Simulation summary

[r2SCAN meta-GGA] CaV2O4 [I41/amd], Co(V) defect, 1 in 8: cell parameter a = 6.212 Å, unit-cell edge length c = 8.691 Å, average nearest-neighbor distance at the 6-coordinate dopant site = 2.149 Å, volume change per atom = 0.217 %